Computed values

Within r²SCAN0, Cs2MnF4 in I4/mmm is found to have a largest spin moment on one atom of 4.669 μB.
Within DFT (r2SCAN), tetragonal VTl₂I₅Br in I4mm, #107 is found to have a largest spin moment on one atom of 1.356 μB.
hexagonal Al₃MnNi₂Y₃ in P6̄2m, #189 (collinear up-up-down state) was studied in WC, where its largest spin moment on one atom equals 2.652 μB.
Within PBEsol+SOC, murdochite-type MnMg₆O₈ (+1% strain along the [001] axis, no transverse cell relaxation) is found to have a largest spin moment on one atom of 2.751 μB and a largest orbital moment on one atom, in size of 0.017 μB.
Within DFT (LDA), tetragonal Rh₂CrGe in I4/mmm, #139 is found to have a largest spin moment on one atom of 2.129 μB.
Within DFT (LDA), trigonal Ti₃VS₄Te₄ in P3m1, #156 (at the lattice parameters of VSn₃S₄Te₄) is found to have a largest spin moment on one atom of 1.440 μB.
monoclinic LiP₂VS₆ in P2/c, #13 was studied in HSE06+D3(BJ) (remark: not the ground state), where its largest spin moment on one atom equals 1.882 μB.
rhombohedral SnB₂VO₆ in R3̄, #148 (under uniaxial strain of -0.8% in the [0001] direction) was studied in hybrid DFT (HSE06), where its largest spin moment on one atom equals 0.999 μB, its energy relative to the unstrained cell equals 0.269 meV/atom and its uniaxial stress, positive in tension equals -0.723 GPa.
trigonal VInCsCl₆ in P312, #149 (AFM ↑↓↑↓) was studied in hybrid DFT (HSE06), where its largest spin moment on one atom equals 2.616 μB and its energy relative to the parallel start equals -0.016 meV per V atom.
Within DFT (r2SCAN), trigonal RhKCsF₆ in P3m1, #156 is found to have a largest spin moment on one atom of 0.749 μB.
rhombohedral CoRhTiGe in R3m, #160 ((0001) biaxial strain, ε = +0.8%) was studied in hybrid DFT (HSE06), where its largest spin moment on one atom equals 1.772 μB.
Mg5Ni3O8 in R-3m (spins up-up-down) was studied in hybrid DFT (HSE06), where its largest spin moment on one atom equals 1.710 μB and its energy relative to the parallel start equals 6.858 meV per Ni atom.